ordered Ta0.5Nb2.5Ru (I4/mmm) by PET-OMAD-S (machine-learned potential) => V/N 16 Å^3/atom
BeCdSi2P4 (I-4) by r²SCAN => a-axis length 5.375 Å, unit-cell parameter c 10.46 Å, crystal density 3.313 g/cm3, mean distance to the closest neighbouring atom 2.271 Å